formula, symmetry, functional, magnetization M [μB per atom]
monoclinic CaMgS2, "P2/m, no. 10", r2SCANh, 0.0
Sr2CoO2(CO3), Ima2, r²SCAN, 0.0
monoclinic Ga(OH)F2, "C2, no. 5", r2SCAN+rVV10, 0.0
Sc2H, P-6m2, GGA-PBE, 0.0
orthorhombic Ru2AlB2, "Cmmm, no. 65", GGA-PBE, 0.0
trigonal Ta6V2O11, "P-3m1, no. 164", GGA-PBE, 0.0
monoclinic Ra2FePdO6, "C2/m, no. 12", r2SCAN+U, 0.0
cubic YKrCl3, "Pm-3m, no. 221", r2SCAN+rVV10, 0.0